gaseous TiCl4(PH3), name: tetrachloro(phosphine)titanium by ωB97X-D3(BJ) => largest Cl-Ti-P angle 180 degrees
H2O adsorbed on hydroxylated α-quartz SiO2(0001) with 9.7 geminal OH groups per nm², molecularly adsorbed at 0.70 per nm² by RPBE-D3//r2SCAN+rVV10 (remark: the same calculation in r2SCAN+rVV10 missed its lab check) => adsorption energy (negative if bound) -0.38 eV